ZrGe2 in P6_222 by r²SCAN+SOC -> computed band gap 0.0 eV [measured: ZrGe2 (oC12 (ZrSi2), Cmcm): band gap = 0 eV (a metal, no gap)]
FeCo2PtN in P4/mmm, +1% biaxial strain in the (001) plane by DFT-LDA -> computed band gap 0.0 eV
NaCa3Ta4N8 in R-3m, -1.5% uniaxial strain along [11-20] by r2SCAN meta-GGA -> computed band gap 0.0 eV
Sn2PtS3Se3 in P3m1 by SCAN0 -> computed band gap 1.8 eV
ZnSiO3 ilmenite, +3.6% uniaxial strain along [0001] by r2SCAN meta-GGA -> computed band gap 4.3 eV
BaCuPS4 in I-4, +4.5% biaxial strain in the (001) plane by Hartree-Fock -> computed band gap 10.2 eV
NbMoSeTe3 in P-6m2, -2.25% uniaxial strain along [1-100], other dimensions held by vdW-DF-cx -> computed band gap 0.0 eV
C18H10S4 in P-1, at 8 GPa by evGW0@r²SCAN -> computed band gap 1.3 eV
C6H6N2OS2 in P2_1, at 0.5 GPa by DD-PBE0 -> computed band gap 3.7 eV
B4BiAsSb2 in Amm2 by r2SCAN meta-GGA -> computed band gap 0.6 eV
C6H8Cl4Hg2N2 in P-1 by r²SCAN+D4 -> computed band gap 3.0 eV
AuAgO2 in R-3m by mBEEF -> computed band gap 0.0 eV
Ta5Cr4 in I4/mmm, -1% biaxial strain in the (110) plane by r²SCAN-L -> computed band gap 0.0 eV
vacancy-ordered double perovskite Rb2SeBr6 in Fm-3m, +2.4% uniaxial strain along [111], other dimensions held by DFT (PBEsol) -> computed band gap 1.6 eV
LaIrPdSb2 in P4/nmm, on the lattice of LaCoPdSb2 by DFT (PBEsol) -> computed band gap 0.0 eV
Mg6Zr3Sc5 in Amm2, Amm2 order with 25% unlike pairs by MVS -> computed band gap 0.0 eV
IrAlO4 in I4_1md, +2% uniaxial strain along [110] by r2SCAN meta-GGA -> computed band gap 0.0 eV
Ni8As2P in C2/m, -0.8% biaxial strain in the (001) plane by DFT (PBEsol) -> computed band gap 0.0 eV
W3SSe5 in Cm by rev-vdW-DF2 -> computed band gap 0.0 eV
BaMg2Ag4 in I4/mmm by HSE06 hybrid DFT -> computed band gap 0.0 eV
BiAs3Se6 in P2_1/m, +0.75% biaxial strain in the (001) plane by evGW0@r²SCAN (remark: doubtful: the step to a band edge, which was taken from another method's bands, may not hold here) -> computed band gap 1.0 eV
B-Ta2O5, -4.5% uniaxial strain along [100] by evGW@r²SCAN -> computed band gap 5.6 eV [measured: unstrained Ta2O5 (phase not stated): band gap = 4.2 eV (300 K)]
SbO2 in I4_1/amd, on the lattice of BiO2 by HSE06 hybrid DFT -> computed band gap 0.0 eV [measured: unstrained SbO2 (phase not stated): optical gap = 2.95 eV (UV spectroscopy)]
Zr2Ni4GaSb in P-3m1, +2% uniaxial strain along [1-100], other dimensions held by r²SCAN+rVV10 -> computed band gap 0.0 eV
FeWO4Cl in Pmmn, spins 90° spiral by HSE06 hybrid DFT -> computed band gap 3.4 eV
MgAgZn2S4 in Ama2 by HSE06 hybrid DFT -> computed band gap 0.0 eV
ordered Cd0.625Mg0.375S0.875Te0.125 in Cm by CAM-B3LYP -> computed band gap 5.0 eV
LiBi2NbO6 in P2_1/c by DSH -> computed band gap 3.9 eV
ordered Cs0.5Rb0.5LaO2 in P-6m2, -1% uniaxial strain along [1-100] by HSE06 hybrid DFT -> computed band gap 4.4 eV
InAl5N5Sb in P3m1 by HSE06 hybrid DFT -> computed band gap 0.0 eV
Ba2BiVN4 in P4mm by MS2 -> computed band gap 0.0 eV
SiSn in F-43m by HSE06 hybrid DFT -> computed band gap 1.2 eV